Computed values

We ran DFT (PBEsol) on α-Co [P6$_{3}$/mmc, hexagonal] (+0.8% biaxial strain in the (0001) plane) (remark: doubtful) and found that its Fermi-surface average of v$_{F}$ is 3.494 10⁵ m/s.
When BaGd [Pm$\bar{3}$m, cubic] (+1% biaxial strain in the (001) plane) is calculated with DFT (PBE), the Fermi-surface average of v$_{F}$ is 1.939 10⁵ m/s and the largest on-site spin moment is 7.111 μ_B.
When NbAu$_{2}$ [P6/mmm, hexagonal] (at 3 GPa) is calculated with DFT (PBEsol) (remark: doubtful), the Fermi-surface average of v$_{F}$ is 6.344 10⁵ m/s.
We ran r2SCAN meta-GGA on L12 Ni$_{3}$Pd (no spin) and found that its Fermi-surface average of v$_{F}$ is 1.705 10⁵ m/s and its relative energy E$_{rel}$ (FM-initialized state taken as zero) is 145.6 meV per Ni atom.
We ran r2SCAN meta-GGA on CoRu [P6$_{3}$/mmc, hexagonal] (remark: doubtful) and found that its Fermi-surface average of v$_{F}$ is 3.336 10⁵ m/s.
We ran r2SCAN meta-GGA on alpha-NiS (+2.4% biaxial strain in the (11-20) plane, other dimensions held) (remark: doubtful) and found that its Fermi-surface average of v$_{F}$ is 3.433 10⁵ m/s.
We ran DFT-LDA on NiCu3 [Pmmm] (on the lattice of PtCu3) and found that its Fermi-surface average of v$_{F}$ is 4.837 10⁵ m/s.
When Hg$_{2}$AsCl [R3m, rhombohedral] is calculated with DFT (PBEsol) (remark: doubtful), the Fermi-surface average of v$_{F}$ is 3.343 10⁵ m/s.
When HfN [P6$_{3}$/mmc, hexagonal] (-1% biaxial strain in the (0001) plane) is calculated with DFT (PBEsol) (remark: doubtful), the Fermi-surface average of v$_{F}$ is 5.002 10⁵ m/s.
We ran PBE+D3(BJ) on PtTe2 [P-3m1] (+1% biaxial strain in the (10-10) plane) (remark: doubtful) and found that its Fermi-surface average of v$_{F}$ is 5.362 10⁵ m/s.
We ran DFT (PBEsol) on 4H-Au [P63/mmc] (remark: doubtful) and found that its Fermi-surface average of v$_{F}$ is 12.26 10⁵ m/s.
When Li$_{2}$ScTa [Pmm2, orthorhombic] (-0.75% uniaxial strain along [100]) is calculated with DFT-LDA, the Fermi-surface average of v$_{F}$ is 3.343 10⁵ m/s, the strain energy E$_{s}$ is 0.424 meV per atom and the stress along the uniaxial loading direction (positive for tension) is -0.815 GPa.
When B2 CuPd (+1% biaxial strain in the (001) plane) is calculated with revPBE, the Fermi-surface average of v$_{F}$ is 3.702 10⁵ m/s and the strain energy E$_{s}$ is 0.554 meV per atom.
We ran DFT (PBE) on ScTaFe$_{2}$ [Fm$\bar{3}$m, cubic] (on the lattice of TiTaFe2) and found that its Fermi-surface average of v$_{F}$ is 2.764 10⁵ m/s and its largest on-site spin moment is 0.000 μ_B.
When SnGe [P6$_{3}$/mmc, hexagonal] is calculated with PBE+SOC, the Fermi-surface average of v$_{F}$ is 9.254 10⁵ m/s.
When L12 Ni3Pt [Pm-3m] is calculated with WC (remark: doubtful), the Fermi-surface average of v$_{F}$ is 2.380 10⁵ m/s.
When AuAg [Pm-3m] is calculated with LAK (remark: doubtful), the Fermi-surface average of v$_{F}$ is 12.45 10⁵ m/s.
We ran MS2 on L12 Pt3Mn [Pm-3m] (on the lattice of Pt3Zn) (remark: doubtful) and found that its Fermi-surface average of v$_{F}$ is 4.378 10⁵ m/s.
We ran r2SCAN meta-GGA on Heusler FeCo$_{2}$Ge and found that its Fermi-surface average of v$_{F}$ is 9.729 10⁵ m/s and its largest on-site spin moment is 3.104 μ_B.
We ran WC on TiS2 [P-3m1] (+1.5% uniaxial strain along [11-20]) and found that its Fermi-surface average of v$_{F}$ is 3.359 10⁵ m/s.
When B2 CoAl is calculated with DFT-LDA (remark: doubtful), the Fermi-surface average of v$_{F}$ is 3.070 10⁵ m/s.
We ran DFT (PBE) on HfZrN2 [P-6m2] (remark: doubtful) and found that its Fermi-surface average of v$_{F}$ is 4.636 10⁵ m/s.
We ran r2SCAN meta-GGA on NiCu [I4$_{1}$/amd, tetragonal] and found that its Fermi-surface average of v$_{F}$ is 2.059 10⁵ m/s.
When CuAu-I-type MnPd is calculated with DFT-LDA (remark: not the ground state), the Fermi-surface average of v$_{F}$ is 5.015 10⁵ m/s, the spin polarization near E$_{F}$ is -43.22 % and the largest on-site spin moment is 3.782 μ_B. In experiments on MnPd (CuAuI type, P4/mmm), the ordered moment is 4.4 μB (for Mn, 298 K, neutron diffraction).